First-principles data

r²SCAN predicts that Ag4LaSn in F-43m has an energy of formation of -0.23 eV/atom.
r2SCAN+U gives Ba2CuO4Zn in P4/mmm an energy of formation of -2.05 eV/atom.
r2SCAN+rVV10 predicts that AsEu2OSbSr2 in I4mm has an energy of formation of -1.89 eV/atom.
r2SCAN+rVV10 gives As4BaNa2 in C2/c an energy of formation of -0.66 eV/atom.
r²SCAN predicts that AgLa3Ni8 in R3m has an energy of formation of -0.23 eV/atom.
r²SCAN gives KNaO4Te in P2_1/m an energy of formation of -1.46 eV/atom.
r2SCAN+rVV10 gives CeLi2NdSe4 in P2/m an energy of formation of -1.91 eV/atom.
r²SCAN predicts that C6CoK2N6Na in P2_1/c has an energy of formation of -0.22 eV/atom.
r²SCAN predicts that AsLaNiPRh in P4/nmm has an energy of formation of -1.07 eV/atom.
r2SCAN+rVV10 predicts that C12H14O4Zn in Cc has an energy of formation of -0.41 eV/atom.
r²SCAN gives H4Li2Rh in I4/mmm an energy of formation of -0.45 eV/atom.
r²SCAN predicts that La2Ni2Sb in P4/mbm has an energy of formation of -0.63 eV/atom.
r²SCAN gives BiCrO6Pa in P-31c an energy of formation of -2.47 eV/atom.
r²SCAN predicts that AlCu6Zn5 in Cmmm has an energy of formation of -0.14 eV/atom.
r²SCAN gives F11Hf2La in Ibam an energy of formation of -4.19 eV/atom.
r2SCAN+rVV10 predicts that RbKCu4P2 in I-4m2 has an energy of formation of -0.20 eV/atom.